DFT results

DFT (PBE) gives Al6Co2CuNi3 (Cm, No. 8) (uniaxial strain ε = -3% along [001]) a longest distance from Cu to its first shell of neighbours of 2.956 Å and a mean transverse strain of 0.896 %.